H trapped at a vacancy of B in TiB2 (space group P6/mmm) (H next to 1 B) was studied in DFT-r2SCAN, where its shortest hydrogen-boron distance equals 1.30 Å and its distance from H to the nearest ideal B lattice site (vacant) equals 0.66 Å.